crystal, space group, case, theory, remark, isotropic ¹¹⁵In hyperfine coupling a [MHz], axial ¹¹⁵In hyperfine coupling b (A∥ = a + 2b) [MHz]
bixbyite In2O3, Ia-3, "Ni on In's site, charge -1, spin 1, on the In site with 6 O at a mean 2.18 Å, about S6 symmetry, nucleus: In with 6 O at 2.11 to 2.25 Å, 3.81 Å from the atom with the most spin, mean of 6 alike", DD-PBE0 on HSE06 geometries, the isotropic part lacks core polarization, 5.65, 0.61
IGZO, No. 10, "substitutional Tc on the Ga site, Ga and Zn ordered in rows, charge +2, spin 1, about Cs symmetry, nucleus: In with 6 O at 2.15 to 2.31 Å, 3.67 Å from the atom with the most spin", PBEsol on HSE06 geometries, the isotropic part lacks core polarization, 28.9, 2.32